DFT results

r2SCAN+U predicts that Rb2GeVF6 [Fm-3m, cubic] has an E_above_hull of 171 meV per atom and a calculated density of 4.25 g cm⁻³.

r2SCAN meta-GGA predicts that Ba12Ag6Au [R-3] has a first-neighbor distance r(Ba–Au) of 3.22 Å and a first-neighbor distance r(Ba–Ag) of 3.31 Å.

r2SCAN+rVV10 gives C12H8Eu2N4O14 [C2/c, monoclinic] a local magnetic moment on Eu of 5.97 μB.

r2SCAN meta-GGA predicts that Y6PSe5 [C2/m, monoclinic] has an average Y Bader charge of 1.71 e, an average P Bader charge of -2.34 e and an average Se Bader charge of -1.59 e.